- H interstitial in amorphous In-Ga-Mg-O (In:Ga:Mg = 1:1:1), 154-atom supercell, sample 4: HSE06 (relaxed in HSE06) (remark: a learned potential made the glass; the activation energy is too high, to judge by measurements on In-Ga-Zn oxides) long-range migration barrier from the lowest-energy site, charge state +1 1.47 eV
- interstitial H in amorphous In-Sn-Zn oxide (In:Sn:Zn = 4:1:1), 150-atom sample no. 1: DD-PBE0 (remark: a learned potential made the glass; the activation energy is too high, to judge by measurements on In-Ga-Zn oxides) long-range migration barrier from the lowest-energy site, charge state +1 1.28 eV
- an O vacancy in amorphous Ga-Zn oxide (Ga:Zn = 1:5), 150-atom sample no. 6: HISS (remark: a learned potential made the glass; not checked against measurements; corrected for the glass's own relaxation) long-range migration barrier from the lowest-energy site, charge state +2 1.70 eV